First-principles data

Lu2MgTe4 (Fd-3m, cubic); r2SCAN+rVV10; calculated band-gap energy: 1.06 eV
NNb3Zn3 (Fd-3m, cubic); DFT (r2SCAN); volumetric mass density: 8.28 g cm⁻³; ΔE vs. competing phases: -34 meV/atom; cohesive energy E_c: 4.68 eV atom⁻¹; electronic DOS g(E_F): 0.58 per eV per atom
HgO6Pb2S(001) slab (P-1, triclinic); DFT (r2SCAN); IP: 6.51 eV
Ca3TlN (Pm-3m); r2SCAN+rVV10; E_f: -0.79 eV atom⁻¹